First-principles data

Task: estimate the r2SCAN+D4 result for RbC (P-62m).
Answer: lowest zone-center optical phonon frequency (negative if imaginary) -38.82 1/cm, average high-frequency dielectric constant 2.649, static refractive index n(0) averaged over directions 1.628 and birefringence (ne − no) 0.088

Q: What does GGA-PBEsol give for AlBN2 (P-4m2, no. 115)?
A: The lowest zone-center optical phonon frequency (negative if imaginary) is 230.7 1/cm, the lattice thermal conductivity at 300 K, averaged over x, y and z is 130.2 W/m-K, the 300 K lattice thermal conductivity (LTC) transverse to the c axis is 150.6 W/m-K, the c-axis component of the lattice thermal conductivity tensor at 300 K is 89.54 W/m-K and the orientation-averaged phonon thermal conductivity at 300 K for isotopically pure material is 133.7 W/m-K.

Q: What does GGA-PBEsol give for lithium peroxide (C2/m, no. 12) (at 1.5 GPa)?
A: The lowest zone-center optical phonon frequency (negative if imaginary) is 204.0 1/cm, the lattice thermal conductivity at 300 K, averaged over x, y and z is 12.94 W/m-K and the orientation-averaged phonon thermal conductivity at 300 K for isotopically pure material is 13.05 W/m-K.

Task: estimate the HSEsol result for F2IK (P63/mmc, no. 194).
Answer: lowest zone-center optical phonon frequency (negative if imaginary) -28.18 1/cm

Q: What does rVV10 give for AsGeSe (Pnna, no. 52) (+3% biaxial strain in the (001) plane)?
A: The lowest zone-center optical phonon frequency (negative if imaginary) is 27.05 1/cm.

Task: estimate the PET-OMAD-S (machine-learned potential) result for C3HfTaV (Imm2, no. 44).
Answer: lowest zone-center optical phonon frequency (negative if imaginary) 138.6 1/cm

Task: estimate the GGA-PBEsol result for LiMgTlO3 (Imm2).
Answer: lowest zone-center optical phonon frequency (negative if imaginary) 118.9 1/cm, average high-frequency dielectric constant 5.378 and static refractive index n(0) averaged over directions 2.319

Q: What does WC give for NiSn (P63/mmc, no. 194)?
A: The lowest zone-center optical phonon frequency (negative if imaginary) is 145.4 1/cm.

Task: estimate the r²SCAN result for Be2PN3 (Cmc21) (-0.75% uniaxial strain along [001]).
Answer: lowest zone-center optical phonon frequency (negative if imaginary) 333.3 1/cm, average high-frequency dielectric constant 4.338 and static refractive index n(0) averaged over directions 2.083

Task: estimate the MACE-MPA-0 (machine-learned potential) result for As4CdGa2Ge (I-42m, no. 121).
Answer: lowest zone-center optical phonon frequency (negative if imaginary) 51.00 1/cm

Q: What does r²SCAN give for IrNb4 (I4/m, no. 87)?
A: The lowest zone-center optical phonon frequency (negative if imaginary) is 111.7 1/cm.

Task: estimate the GGA-PBEsol result for Be3Se4Zn (P-43m, no. 215) (at 2.5 GPa).
Answer: lowest zone-center optical phonon frequency (negative if imaginary) 98.58 1/cm